Calculated properties

monoclinic HfO2, point defect F_i, μ_tot(q = 0) = 1 μB, μ_tot(q = -1) = 0 μB, q = -1 in a metastable atomic configuration by r2SCAN meta-GGA (remark: from an extrapolated curve; such barriers missed their lab check, and real ones can be far lower) => electron capture barrier from Marcus theory (initial charge state 0) 0.75 eV